First-principles data

[DFT (LDA)] single-layer α-In₂Se₃-structured In₂SeTe₂ with atomic planes Se/In/Te/In/Te from the bottom up, the polar form is the one with its fourfold metal below, in a form with sixfold metals and the middle anion off-centre, on the polar form's lattice (remark: not checked against measurements; rough, as the gap is nearly or fully closed; the gap closes away from the polar form, so it's sensitive to the k-mesh): energy difference ΔE with respect to the polar phase = -41.01 meV per 5-atom cell